## SiGe in F-43m, recoiling Si atom, PKA bonded to 4 Ge, 144-atom supercell, 0 K, recoil along [0.34 0.92 -1], 49° from the direction to a bonded neighbor, impact parameter 1.0 Å relative to the Si atom 3.8 Å ahead
r2SCAN molecular dynamics results
farthest excursion of the struck atom (after a recoil of 6.91 eV): 2.46 Å
farthest excursion of the struck atom (after a recoil of 8.29 eV): 2.86 Å
farthest excursion of the struck atom (after a recoil of 9.95 eV): 3.44 Å
farthest excursion of the struck atom (after a recoil of 10.9 eV): 4.99 Å
farthest excursion of the struck atom (after a recoil of 11.9 eV): 5.09 Å

## Si in Fd-3m, recoiling Si atom, bonded to 4 Si, 144-atom cell at 0 K, kicked about 3° off [210], 38° from pointing at a bonded neighbour, on a line that passes 1.4 Å from the Si atom 3.6 Å ahead
r2SCAN molecular dynamics results
farthest excursion of the struck atom (after a recoil of 6.91 eV): 1.49 Å
farthest excursion of the struck atom (after a recoil of 9.95 eV): 2.29 Å
farthest excursion of the struck atom (after a recoil of 11.9 eV): 2.55 Å
farthest excursion of the struck atom (after a recoil of 14.3 eV): 2.73 Å
farthest excursion of the struck atom (after a recoil of 15.7 eV): 2.81 Å
farthest excursion of the struck atom (after a recoil of 17.2 eV): 4.68 Å

## AlN (aluminum nitride) in P6<sub>3</sub>mc, recoiling N atom, wurtzite, PKA bonded to 4 Al, 192-atom supercell at 0 K, recoil direction [-0.79 -0.21 1 -0.34], 40° from the direction to a bonded neighbor, impact parameter 1.2 Å with the Al atom 1.5 Å ahead
r2SCAN molecular dynamics results
farthest excursion of the struck atom (after a recoil of 29.7 eV): 3.39 Å

## HfO<sub>2</sub> (hafnia), recoiling O atom, monoclinic baddeleyite structure, axes a < b < c, β = 99°, bonded to 4 Hf, 192-atom cell at 0 K, kicked about 3° off the line of one of its bonds, towards that neighbour, 3° from pointing at a bonded neighbour, 53° from the c axis, on a line that passes 0.1 Å from the Hf atom 2.1 Å ahead
r2SCAN molecular dynamics results
remark: the pseudopotentials are a few % off in the closest collision
farthest excursion of the struck atom (after a recoil of 32.6 eV): 3.77 Å
farthest excursion of the struck atom (after a recoil of 35.7 eV): 4.66 Å

## SiO<sub>2</sub> (silicon dioxide), recoiling Si atom, α-quartz type, PKA coordinated by 4 O, 180-atom supercell, 0 K, recoil direction [-0.76 1 -0.24 0.7], 9° from the direction to a bonded neighbor, impact parameter 0.2 Å with the O atom 1.6 Å ahead
r2SCAN molecular dynamics results
farthest excursion of the struck atom (after a recoil of 11.9 eV): 0.67 Å
farthest excursion of the struck atom (after a recoil of 14.3 eV): 0.77 Å
farthest excursion of the struck atom (after a recoil of 17.2 eV): 0.85 Å
farthest excursion of the struck atom (after a recoil of 20.6 eV): 0.92 Å
farthest excursion of the struck atom (after a recoil of 24.8 eV): 0.92 Å
farthest excursion of the struck atom (after a recoil of 27.1 eV): 0.82 Å